Calculated properties

Calculations on a film with its surfaces parallel to the (110) planes of NbO (thickness ~10 Å, Ta replacing the outermost Nb atoms) with LDA yield a near-Fermi-level density of states (DOS, window half-width ≈ 0.2 eV) of 0.606 states/eV per atom. Calculations on the (11-20) surface of Co2Pd2Ni3 (R3m) (5.1 Å film) with r2SCAN (remark: doubtful) yield a near-Fermi-level density of states (DOS, window half-width ≈ 0.2 eV) of 0.794 states/eV per atom.